DFT results

Rh (metallic rhodium) (Fm-3m), decohesion at a (111) layer of iridium atoms substituting for rhodium, iridium sheet concentration 4.0/nm², equivalent to 1 in every 4 primitive planar cells, neutral supercell, split at an interlayer distance of 2.19 Å by r2SCAN+rVV10 on r2SCAN geometries (remark: not checked against measurements) => W_sep(with Ir) − W_sep(pure) per Ir atom for rigid cleavage 0.17 eV, maximum traction under rigid separation (estimated at the r2SCAN peak-traction opening) 38.5 GPa, estimated change in peak cohesive stress (σ_max − σ_max,pure)/σ_max,pure at the r2SCAN peak-traction opening 3.7 %